Calculated properties

Calculations on a complex of Nb incorporated on the Zr sublattice and N incorporated on the O sublattice in m-zirconium dioxide (0 charge state, on the oxygen site with 4 zirconium neighbors between 2.15 and 2.27 Å) with DFT-r2SCAN (remark: such values missed their lab check) yield an initial-state O 1s core-level binding energy shift relative to the pristine crystal for an atom 3.2 Å from the defect center of -0.01 eV, an average change in oxygen 1s binding energy from its perfect-crystal value for 3 atoms 3.4 Å from the defect center (initial-state approximation) of -0.01 eV, an initial-state O 1s core-level binding energy shift relative to the pristine crystal for an atom 3.7 Å from the defect center of 0.00 eV and an initial-state O 1s core-level binding energy shift relative to the pristine crystal for an atom 4.7 Å from the defect center of -0.09 eV.
With PBE0-D3(BJ)/SMD//B3LYP-D4 with no outer waters, we obtain for the aqueous conversion of [Ru(C2H3O2)(OH)(H2O)4] (octahedral, singlet, ligand bound by 1 carboxyl O) to [Ru(C2H3O2)(OH)(H2O)3] (octahedral, singlet, ligand bound by 2 carboxyl O) (balanced by liquid water; ligand, in any protonation state: acetate) (remark: not checked against measurements) a standard Gibbs energy difference (products − reactants) at 25 °C of 11.5 kJ mol⁻¹.
Calculations on gaseous HfCl2(NH2)2 (name: diamidodichlorohafnium) with binary-encounter-Bethe (BEB) theory on G0W0 levels//ωB97X-D3(BJ) (remark: not checked against measurements) yield an electron-impact ionisation rate coefficient for Maxwellian electrons at kT = 2 eV of 3.9e-16 m³/s, an electron-impact ionisation rate coefficient for Maxwellian electrons at kT = 3 eV of 3.5e-15 m³/s, an electron-impact ionisation rate coefficient for Maxwellian electrons at kT = 5 eV of 2.4e-14 m³/s and an electron-impact ionisation rate coefficient for Maxwellian electrons at kT = 10 eV of 1.2e-13 m³/s.
With rev-vdW-DF2, we obtain for Al(C2H5)3Cl* + NiCl* -> Al(C2H5)2Cl* + Ni(C2H5)Cl* on Al-terminated Ni2Al3 (10-11) (remark: this method missed its lab check) an activation barrier with respect to the separately adsorbed reactants of 1.10 eV.
With DFT-HSE06, we obtain for Fe on B's site in BN [F-43m] (net spin 5 μB at charge 0 and 4 μB at charge -1) (remark: such values missed their lab check) a free-to-bound emission linewidth at 0 K (electron capture in charge state 0) of 0.55 eV and a full width at half maximum of the emission band at 0 K for hole capture at charge -1 of 0.55 eV.
With r2SCAN+rVV10, we obtain for the ligand transfer O* + SF4 → O-SF3* + F*, which hands F to a top Ni atom (originally bonded to 5 O) on clean NiO(100) surface (simulation cell with a 1.38 nm² cross-section parallel to the surface) a r(F-Ni) at the TS, bond formed of 1.85 angstrom, a r(S-O) at the TS, bond formed of 1.62 angstrom, a r(S-F) at the TS, bond broken of 2.51 angstrom and a minimum possible magnitude of the TS imaginary frequency of 151 cm-1.
Calculations on N incorporated on the P sublattice in zinc-blende indium phosphide [F-43m, No. 216] (charge-neutral) with PBEsol (partly with r2SCAN force constants) + T-matrix (remark: not checked against measurements) yield a minimum resonant phonon-scattering frequency, sharp or broad, from the phase shifts δ(ω) of 2.7 THz.
With r2SCAN with half a core hole, we obtain for an O atom (neighbours Ga at 1.87 Å (which has 4 O), Zn at 1.95 Å (4 O), Zn at 2.01 Å (5 O), Zn at 2.43 Å (5 O)) in amorphous InGaZnO4 (cooled at 270 K/ps) (defect-free, quenched sample 6, 1 eV broadening, energy scale calibrated to ZnO's measured peak) (remark: such values missed their lab check; a learned potential made the glass) a X-ray absorption onset E_onset at the O K edge (0.25 Mb criterion) of 532.16 eV, an O K-edge XAS centroid (528–548 eV) of 538.68 eV and a photon energy at the only peak of the oxygen K-edge X-ray absorption spectrum of 535.3 eV.
With rev-vdW-DF2, we obtain for SiI2* on CsCl-structured RuSi(110), Ru/Si-terminated, precovered with 10.3 Si nm⁻² (0.97 nm² of surface per periodic cell) (remark: this method missed its lab check on clean surfaces) a chemisorption or physisorption energy (negative if bound) of -2.77 eV.
With r2SCAN+rVV10, we obtain for the band of the bend of OH bonded to Si (the highest in wavenumber of 3 such; one mode per cell) at the reacting site after the step O-H* + O-MoOCl3* → (O)2MoOCl2* + HCl (earlier: MoOCl4 binds at O-H and loses Cl as HCl) on amorphous SiO2 with 4.1 OH per nm² (1.5 nm² cell) (remark: one small patch, and a learned potential made the glass; the product may have lower forms) an assigned motion's contribution to the vibrational band of 67 %.
Calculations on HCOOH(a) → COOH(a) + H(a) on Ru(10-15) precovered with 1.2 2,3-dimethylbutadiene/nm² (1.69 nm² cell, dmbd: 2,3-dimethylbutadiene) with optB88-vdW//rev-vdW-DF2 (remark: not checked against measurements; an adsorbed state may be short-lived) yield a reaction energy at infinite separation of the adsorbed species of -0.61 eV.
With DFT-r2SCAN, we obtain for interstitially incorporated Ru in amorphous La2O3 (defect charge +3, E_F at mid-gap, mean over cells (lowest-energy site in each)) (remark: not checked against measurements; a learned potential made the glass; the glass settled further in some cells) a solution energy with bulk ruthenium as the reference state of 0.94 eV.
With DFT-HSE06, we obtain for Sb incorporated on the Zn sublattice in ordered Mg0.5Zn0.5Se [P-4m2, No. 115] (alloy with an ordered atomic arrangement) a full width at half maximum of the emission band at 300 K for hole capture at charge 0 of 0.47 eV.
With r2SCAN+rVV10, we obtain for Co on W's site beside O on Se's site in free-standing monolayer 2H-WSe2 (remark: such values missed their lab check) a charge-state transition level (-1/-2) referenced to the VBM of 2.02 eV, a charge-state transition level (-1/-2) under the CBM of -0.31 eV and a defect level ε(-1/-2) with respect to the vacuum level of -3.33 eV.
Calculations on wurtzite ZnO:Si with 2.08% cation-site substitution and 2.08% of cation sites vacant for charge compensation (stress-free, single Zn46SiO48 special quasirandom structure, collective polarization reversal through the hexagonal-BN-like intermediate) with DFT-PBEsol (remark: the same calculation in r2SCAN+rVV10 missed its lab check; real films switch at far lower fields) yield an intrinsic coercive field from the maximum slope of the switching path, forward of 18.8 MV/cm and an intrinsic coercive field from the maximum slope of the switching path, backward of 18.9 MV/cm.
Calculations on an In atom (bonded to 6 O; 3.84 Å from the defect) at an O vacancy with one H 4.0 Å away (charge -1; as H on metal; the missing O was bonded to 2 In and 2 Zn; the metals nearest to the vacant site are In at 1.3 Å, In at 1.7 Å, In at 2.8 Å, Zn at 3.8 Å and Ga at 3.8 Å) in amorphous indium gallium zinc oxide with an atomic ratio of In:Ga:Zn = 3:1:2 with LAK on r2SCAN geometries (remark: such values missed their lab check, which had only other elements; a learned potential made the glass; metals trap two of the electrons, and in HSE06 such forms are almost never as stable as charge +1) yield a quadrupole coupling constant C_Q of ¹¹⁵In of -160 MHz.
Calculations on an O atom (of a hydroxyl; neighbours Zn at 1.98 Å (which has 4 O), In at 2.17 Å (6 O), Zn at 2.19 Å (5 O); H at 1.013 Å; 1.01 Å from the defect) at interstitial H (charge +1; as a hydroxyl; nearest metals Zn at 2.4 Å, Zn at 2.5 Å, In at 2.5 Å, Ga at 2.7 Å and In at 2.7 Å) in amorphous indium gallium zinc oxide with an atomic ratio of In:Ga:Zn = 2:1:3 (spectral broadening 1 eV, measured ZnO peak used as the energy calibration standard) with r2SCAN with half a core hole (remark: not checked against measurements; a learned potential made the glass; includes a lasting rearrangement of the glass) yield an O K-edge XAS peak cross-section (1st of 3 peaks) of 0.84 Mb, an absolute height of the 2nd of 3 peaks in the oxygen K-edge absorption spectrum of 0.87 Mb and an O K-edge NEXAFS cross section at the 3rd of 3 maxima of 1.34 Mb.
Calculations on a complex of an O vacancy and Y incorporated on the La sublattice in hexagonal lanthana (charge -1, spin 1/2, on the O site with 6 La at a mean 2.73 Å, about C1 symmetry, nucleus: La with 7 O at 2.31 to 2.76 Å, 6.74 Å from the atom with the most spin) with PBEsol on HSE06 geometries (remark: this charge is never the stable one; the defect's images may have set the spin's place; the isotropic part lacks core polarization) yield a ¹³⁹La isotropic hyperfine coupling constant of 17.8 MHz and a ¹³⁹La dipolar hyperfine term A_dip (A∥ = A_iso + 2A_dip) of -0.31 MHz.
Calculations on initially bare 4H-SiC(11-20), after adsorbing 14.9 H per nm² (1.07 nm² cell) with r2SCAN+rVV10 (remark: from a provisional projection) yield an average C-Si back-bond ICOHP before surface modification (bonds that stay intact, surface C that receives 1 added H) of -8.61 eV and a post-modification mean ICOHP of surviving back bonds to Si at surface C bonded to 1 added H of -7.24 eV.
With DFT-r2SCAN, we obtain for GaSb (F-43m) at 6.25% Te occupancy of the Sb site (1.1×10²¹ Te atoms per cm³) (ordered doping with neutral centers, lattice parameters constrained to undoped r2SCAN+rVV10 values, excluding spin-orbit coupling) (remark: not checked against measurements) a ratio of doped to pristine band group velocity at the Fermi level, with supercell folding corrected for of 0.98, a spectral weight of the band crossing E_F after unfolding of 93 %, a Te-projected weight of the band at E_F of 5.5 % and a projected weight of the undoped band on the atom to be replaced, at the Fermi surface of 3.3 %.
Calculations on a complex of Mn incorporated on the Ga sublattice and Li incorporated on the Ga sublattice in wurtzite gallium nitride (charge -2, spin 2, about Cs symmetry, nucleus: Ga with 4 N at 1.91 to 1.95 Å, 3.22 Å from the atom with the most spin) with DFT-HSE06 yield a ⁶⁹Ga nuclear quadrupole coupling eQV_zz/h of -8.12 MHz, a nuclear quadrupole coupling asymmetry η of 0.18, a net spin within the atom's Voronoi cell of 0.009 electrons, an atomic s spin population ρ_s (PAW sphere) of 0.003 electrons, a p-projected spin magnetization within the atom's PAW sphere of 0.003 electrons and an integrated d spin density inside the atomic PAW sphere of 0.002 electrons.
With r2SCAN on r2SCAN+rVV10 geometries, we obtain for the reaction Zr-O + NH3 → Zr-NH2 + H-O of one molecule with one Zr-O bond in amorphous ZrSiO4 network (minimum from a search over such bonds) (remark: the same calculation in r2SCAN+rVV10 missed its lab check on reaction energies; a learned potential made the glass; the search is unsure in glasses with a metal; the attacked bond doesn't fully break) a product-state energy with the free molecule plus empty glass as the zero of energy (negative = more stable) of -0.47 eV.
Calculations on the reaction SiH3Cl* → SiH3* + Cl* on Si-terminated NbSi2(10-12) precovered with 7.8 CH3O per nm² (1.53 nm² cell) with harmonic transition-state theory on rev-vdW-DF2 (remark: this method missed its lab check on clean surfaces' barriers; the surface itself rearranges; an adsorbed state may be short-lived; it may split as it lands; the saddle has no imaginary mode on a rigid slab; the layer rearranges into a higher form than its reference, and a lower one may exist; the barrier may be too low, as DFT didn't follow the whole path) yield a log10 of the forward rate constant in s⁻¹ at 200 °C of -8.9, a log10 of the forward rate constant in s⁻¹ at 300 °C of -5.7 and a log10 of the forward rate constant in s⁻¹ at 400 °C of -3.4.
With HSE06 on r2SCAN geometries, we obtain for an O atom (bonded to 1 Ga and 2 Zn; 2.98 Å from the defect) (the lower in coupling of 2 such) at interstitial H (charge -1; as H on metal; nearest metals Zn at 1.7 Å, Zn at 1.8 Å, Zn at 2.8 Å, Zn at 3.3 Å and Zn at 3.4 Å) in amorphous Ga-Zn-O with Ga:Zn = 1:5 (remark: such values missed their lab check; a learned potential made the glass; usually not the lowest form at this charge) a ¹⁷O quadrupolar coupling constant C_Q of 4.65 MHz.